First-principles data

According to PET-MAD, on a structure that it relaxed and DFT didn't, the (201) surface plane of RhIr2Te4Se2 [C2/m] has an oxygen adatom adsorption energy E_ad predicted by an ML potential on its own relaxed structure of 1.65 eV, an energy of adsorption of OH from a machine-learning force field (MLFF) at the MLFF-relaxed geometry of 0.07 eV and an adsorption energy difference E_ads(O) − E_ads(OH) from MLIP relaxations of 1.57 eV.

According to PET-MAD, on a structure that it relaxed and DFT didn't, the (001) surface plane of Rh2CdTe [P4/nmm] has an oxygen adatom adsorption energy E_ad predicted by an ML potential on its own relaxed structure of 2.50 eV, an energy of adsorption of OH from a machine-learning force field (MLFF) at the MLFF-relaxed geometry of 1.40 eV and an adsorption energy difference E_ads(O) − E_ads(OH) from MLIP relaxations of 1.10 eV.